Simulation summary

GaLaN2 (P3_121, trigonal), under uniaxial strain of -2.4% in the [0001] direction / DD-r²SCANH / calculated band gap 4.1 eV
Mg3Cd3Se4Te2 (P3m1) / HSE / calculated band gap 1.4 eV
Al6Pb5 (R-3c, rhombohedral) / HSE / calculated band gap 0.0 eV
Ag2MnO6Se (R3, rhombohedral), magnetic configuration: parallel / BLYP / calculated band gap 0.0 eV
chalcopyrite AlCuTe2, under uniaxial strain of -2.25% in the [001] direction / DFT-LDA / calculated band gap 1.0 eV [lab value: unstrained AlCuTe2 (I-42d): band gap = 2.06 eV (approximate)]
Fe5Ga7 (I4mm, tetragonal), constrained to the Fe5Sn7 lattice / PBEsol+DMFT / calculated band gap 0.0 eV
SiSn (F-43m, cubic), (111)-plane biaxial strain: -0.75% / GW (G0W0 from r²SCAN) / calculated band gap 1.1 eV
Al3As2P (Immm, orthorhombic) / rVV10 / calculated band gap 0.0 eV